formula & space group & case & method & remark & result \\
\hline
freestanding (001)-oriented tetragonal ZrO₂ (P42/nmc) thin film with a thickness of 6 cation layers & - & indexed on a 3.6 × 3.6 × 5.2 Å cell, with 2 HF taken up on each face per 26 Å² cell & one-shot HSE06 on r2SCAN+rVV10 orbitals and geometries & not checked against measurements; it may have no barrier to the lower form; only metastable & surface formation energy (mean of both faces, relative to the crystal and free HF at 0 K) -0.46 J m-2; E_form from bulk monoclinic P21/c and free molecular HF at 0 K -25.8 meV per cation; [E(slab + n HF) − E(bare slab) − n E(HF)]/n -1.391 eV \\
ordered Hf₀.₅Zr₀.₅O₂ & Pc & C_O–Va_O center, polar orthorhombic phase, Hf and Zr in alternate (001) planes, charge +1, spin 1/2, on the O site with 2 Hf and 2 Zr at a mean 2.19 Å and the O site with 2 Hf and 2 Zr at a mean 2.19 Å, about C1 symmetry, nucleus: C with 2 Hf at 2.15 to 2.19 Å and 2 Zr at 2.32 to 2.45 Å, part of the defect and with the most spin & PBEsol on HSE06 geometries & this charge is never the stable one & carbon-13 contact hyperfine coupling 38.7 MHz; ¹³C anisotropic hyperfine parameter b (A∥ = a + 2b) 51.4 MHz; N↑ − N↓ in the atom's Voronoi cell 0.627 electrons \\
a-SiO₂ slab with 4.1 surface OH per nm² & - & reaction O-[C5H15N2Si]* + Ru(EtCp)2 → O-Ru(EtCp)* + [C5H15N2Si]EtCp (Ru(EtCp)2 = bis(ethylcyclopentadienyl)ruthenium) at a full inhibitor layer of tris(dimethylamino)(methyl)silane (bound by SiMe(NMe2)3 + H* → SiC5H15N2* + C2H7N; 1.4 per nm²), less one molecule per cell,, 1.45 nm² cell, gas at 10 Pa & transition-state theory on ωB97M-V//r2SCAN+rVV10 & not checked against measurements; from a constrained structure, not a true saddle; one patch of a glass that a learned potential made; the slab has a lower form; with estimated vibrations & log10 of the rate constant from the adsorbed state in s⁻¹ at 250 °C -39.1 \\
GaN & - & F_N–Va_Ga center, charge 0, spin 1/2, about C1 symmetry, nucleus: N with 3 Ga at 1.92 to 1.93 Å, with the most spin & HSE & - & isotropic hyperfine parameter A_iso of ¹⁴N 37.5 MHz; ¹⁴N dipolar HFCC A_dip (A∥ = A_iso + 2A_dip) 38.5 MHz; ¹⁴N nuclear quadrupole coupling constant 4.19 MHz; nuclear quadrupole coupling asymmetry η 0.05; N↑ − N↓ in the atom's Voronoi cell 0.848 electrons; N_s↑ − N_s↓ in the atom's PAW sphere 0.024 electrons \\
atomic Cl adsorbed on hydroxylated tetragonal SrTiO3(001), SrO-ended, with 3.3 OH that bridge two Sr and 3.3 lattice OH per nm² & - & coverage 0.83 per nm² & r2SCAN+rVV10 & the real surface's reconstruction is left out; the surface is metastable, as it has a lower form; a bond of the surface opens & shortest bond from adsorbate Cl to surface Sr 2.89 Å \\
gas-phase reaction Sc(NiPr2)3 → ScH(NiPr2)2 + iPrN=CMe2 & - & - & r2SCAN-D4//PBE0-D3(BJ) & not checked against measurements; the saddle lies below the separated products & ΔH^‡(298 K), single step 81.7 kJ/mol \\
3-layer WS₂ with AbA BcB CaC stacking & - & sites lettered from the bottom, anions in capitals & HSE06 on r2SCAN+rVV10 geometries & not checked against measurements & mean on-site electrostatic potential of layer 2 with respect to that of layer 1 (layers labeled from the bottom) -42.4 mV; mean on-site electrostatic potential of layer 3 with respect to that of layer 2 (layers labeled from the bottom) -54.0 mV \\
gas-phase reaction [NiBr2]2 → 2 NiBr2 & - & - & a collision-limit estimate on r2SCAN-D4//PBE0-D3(BJ) & not checked against measurements; a ground state's spin is unsure & maximum possible log10 k∞ at 200 °C, k∞ in s⁻¹ 3.3; maximum possible log10 k∞ at 300 °C, k∞ in s⁻¹ 5.7; maximum possible log10 k∞ at 400 °C, k∞ in s⁻¹ 7.4 \\
Al(C₂H₅)Cl₂(a) → Al(C₂H₅)Cl(a) + Cl(a) on the Al-terminated (100) face of RuAl & - & - & rev-vdW-DF2 & this method missed its lab check & forward barrier E_a,fwd, referenced to the adsorbed reactant 0.51 eV; energy of the activated complex relative to the reactant in the gas phase -1.76 eV \\
hydroxyl-covered (0001) face of alpha-Al₂O₃ with 15.3 bridged OH groups/nm² & - & gain peak (mostly the O-H stretch of weakly hydrogen-bonded OH bonded to two Al) in the infrared difference spectrum (after less before, reacting groups only, field normal to the surface, 20 cm-1 line width) of the step O-H* + MoF6 → O-MoF5* + HF, 1.4 nm² cell & r2SCAN+rVV10 & such values missed their lab check in r2SCAN+rVV10; the product may have lower forms & harmonic frequency 3793 1/cm \\
CH₂CO(ads) → CHCO(ads) + H(ads) on the Ir(111) surface & - & - & harmonic transition-state theory on RPBE//rev-vdW-DF2 & - & log10 k_f(200 °C) in s⁻¹ 12.1; log10 k_f(300 °C) in s⁻¹ 12.4; log10 k_f(400 °C) in s⁻¹ 12.6; log10 of the site-normalized backward rate constant in s⁻¹ at unit coverages, 300 °C 7.5; log10 of the reactive sticking probability at 300 °C 0.0 \\
HfCp2 adsorbed on Si-terminated HfSi(210) (axes b < c < a) & - & - & optB88-vdW//rev-vdW-DF2 & the same calculation in rev-vdW-DF2 missed its lab check & E_f [reference phases: Hf(s), CH₄(g), H₂(g)] 9.03 eV \\
gas-phase dissociation iPrCp → C5H4 (SMILES [C]1C=CC=C1) + iPr & - & parent molecule: isopropylcyclopentadienyl radical & B2GP-PLYP-D3(BJ)//ωB97X-D3(BJ) & not checked against measurements & bond strength (BDE, 0 K) 4.31 eV \\
the reaction AlH2(CH3)* → AlH2* + CH3* on Al/Ir-terminated IrAl(110) & - & - & harmonic transition-state theory on optB88-vdW//rev-vdW-DF2 & the same calculation in rev-vdW-DF2 missed its lab check on barriers; the barrier may be far too high, as the path may not begin at the reactant's lowest pose & log10 of the reactive sticking probability at 300 °C 0.0 \\
pristine W(110) & - & reaction Mo(C6H6)2 → C12H11Mo* + H* (by C-H scission), 1.13 nm² cell, gas at 10 Pa & transition-state theory on r2SCAN+rVV10 & this method missed its lab check on sticking probabilities; a structure isn't fully relaxed; crowded by its periodic images & log10 of the reaction probability per impingement at T = 250 °C 0.0 \\
AlN(0001) with three NH₂ and one NH₃ per four surface Al atoms & - & bis(ethylcyclopentadienyl)ruthenium adsorbed, 1.00 nm² cell & r2SCAN+rVV10 & crowded by its periodic images; the polar slab has an unscreened field & shift in the slab cell's dipole moment caused by adsorption (positive end towards vacuum counted as positive) -0.09 e Å; ZPVE contribution to the adsorption energy 0.01 eV; ΔS_ads^harm at 250 °C, 1 bar -180 J/(mol K) \\
pristine TiN(100) & - & reaction Ru(EtCp)2 → C14H17Ru* + H* (by C-H scission, on the surface's metal atoms; Ru(EtCp)2 = bis(ethylcyclopentadienyl)ruthenium), 1.16 nm² cell & RPBE//r2SCAN+rVV10 & not checked against measurements & reaction energy from the separated reactants to the adsorbed products, with the surface annealed 1.69 eV \\
silicon nitride wet-etch step in which two HF molecules cleave the Si-N bond of the model cluster Si(NH₂)₂(OH)-NHSiH₃ in water & - & 3 further explicit waters, etchant at 1 mol/L, its parts already together, associative path & LC-ωPBE-D3(BJ)/SMD//B3LYP-D4 & this method missed its lab check & Gibbs energy of the third reaction intermediate (adduct) minus the summed Gibbs energies of the individual reactants at 25 °C -104.2 kJ/mol; ΔG(INT4) vs. separated reactants (adduct, 25 °C) -65.5 kJ/mol; G(TS5) − G(separated reactants) for H transfer at 25 °C -60.5 kJ/mol; free energy of intermediate 5 (adduct) at 25 °C with respect to the separated reactants -63.8 kJ/mol; ΔG(TS6, Si–N cleavage) vs. separated reactants at 25 °C -49.9 kJ/mol; free energy of the product complex with respect to the isolated reactants at 25 °C -129.1 kJ/mol \\
gas-phase reaction Si(OCH3)3(CH2CH2CH3) + Si(OH)3(Si(OH)3) → Si(OCH3)2(Si(OH)3)(CH2CH2CH3) + Si(OH)3(OCH3) & - & second reactant: a molecular model of an oxygen vacancy, which is an Si-Si bond; surface modeled: silica & PBE0-D3(BJ)//ωB97X-D3(BJ) & not checked against measurements & enthalpic barrier at 298 K from infinitely separated reactants along the singlet reaction path 116.8 kJ/mol \\
L12 Cu₃Au & - & - & r²SCAN & not checked against measurements & Cu s-orbital share of the PDOS at E_F 26 %; Cu p contribution to the projected density of states at the Fermi level 18 %; percentage Cu d character of the projected density of states at the Fermi level 30 %; Au s-orbital share of the PDOS at E_F 12 %; Au p contribution to the projected density of states at the Fermi level 5 %; percentage Au d character of the projected density of states at the Fermi level 9 % \\
4H-SiC & - & Zr_C center, on the 2a site with 4 Si neighbours at a mean 1.89 Å & r²SCAN & - & shortest Zr–Si bond length, q = +4 2.33 Å; Zr off-site displacement, q = +4 1.05 Å; shortest Zr–Si bond length, q = +3 2.34 Å; Zr off-site displacement, q = +3 1.01 Å; shortest Zr–Si bond length, q = +2 2.34 Å; Zr off-site displacement, q = +2 0.96 Å \\
polar orthorhombic (Pca21) Hf0.5Zr0.5O2 with S on 6.25% of the anion sites & - & stress-free, one quasi-random Hf16Zr16O60S4 cell & GGA-PBEsol & not checked against measurements & average high-frequency dielectric constant ε_∞ 5.82 \\
electron-impact dissociative attachment of HfCl(OH) gas forming Hf(OH) and Cl⁻ & - & - & CCSD(T)//ωB97X-D3(BJ) & not checked against measurements; the spin-orbit correction may lower a closed shell slightly too much & thermodynamic energy threshold E_thr at 0 K 1.67 eV \\
F loss from adsorbed MoNF₂ to give MoNF* and F* on β-Mo₂N(001) with Mo/N termination & - & - & optB88-vdW//rev-vdW-DF2 & the same calculation in rev-vdW-DF2 missed its lab check & forward barrier E_a,fwd, referenced to the adsorbed reactant 0.62 eV \\
H adsorbed on clean Cu(100), coverage 23.7 nm⁻² & - & 1.01 nm² cell & r2SCAN+rVV10 & a rebuilt layer, which a real surface needn't reach & number of broken back bonds per cell 24 \\
cuprite (Cu₂O) & - & Mo_Cu center & r2SCAN with HSE06 band edges & spin-orbit coupling matters here, and is left out; less sure for a partly filled d or f shell & (+/0) level relative to the valence band maximum 1.03 eV; (+/0) level's depth below the conduction band minimum 1.00 eV; (0/-) level relative to the valence band maximum 1.74 eV; (0/-) level's depth below the conduction band minimum 0.30 eV \\
zinc on the boron site in freestanding monolayer h-BN & - & - & dielectric-dependent range-separated hybrid r2SCAN & the conduction band edge is a weakly bound state; such values missed their lab check & (+/0) level's depth below the conduction band minimum 6.78 eV; (0/-) level's depth below the conduction band minimum 4.70 eV \\
carbon–oxygen neutral-atom pair in isolation & - & lowest electronic state found, relative to the separate atoms & scalar-relativistic r2SCAN & not checked against measurements & interaction potential at an internuclear distance of 0.25 Å 744.3 eV; interaction potential at an internuclear distance of 0.3 Å 507.6 eV; interaction potential at an internuclear distance of 0.35 Å 366.1 eV; interaction potential at an internuclear distance of 0.4 Å 268.7 eV; interaction potential at an internuclear distance of 0.45 Å 194.1 eV; interaction potential at an internuclear distance of 0.5 Å 136.9 eV \\
Ce-substituted Pca2₁ Hf₀.₂₅Zr₀.₇₅O₂, 6.25% of cation sites & - & stress-free, one quasi-random Zr23Hf7Ce2O64 cell & HSE & not checked against measurements & lattice constant a 5.282 Å; unit-cell dimension along the b axis 5.077 Å; lattice parameter c 5.104 Å \\
the aqueous conversion of [NbO(O2)(OH)2(H2O)2]⁻ (distorted pentagonal bipyramidal, singlet, ligand bound by 2 O) to [NbO(O2)(OH)2(H2O)]⁻ (octahedral, singlet, ligand bound by 2 O) & - & balanced by liquid water; ligand, in any protonation state: peroxide & r2SCAN-D4/SMD//B3LYP-D4 with no outer waters & not checked against measurements & standard free energy change ΔG° at 25 °C -3.9 kJ/mol \\
hydrogen–hafnium neutral-atom pair in isolation & - & lowest electronic state found, classical scattering by the repulsive part of the potential, by centre-of-mass energy & scalar-relativistic ωB97M-V & not checked against measurements & diffusion cross section at 100 eV 1.17 Å²; diffusion cross section at 300 eV 0.569 Å²; diffusion cross section at 1000 eV 0.222 Å²; diffusion cross section at 3000 eV 0.0821 Å² \\
gaseous AsH(CF3) & - & name: hydrido(trifluoromethyl)arsenic & ωB97M-V//ωB97X-D3(BJ) & - & As 4p character of the vertically ionized orbital 94 %; RMS radius of the orbital vacated by vertical ionization 1.5 Å \\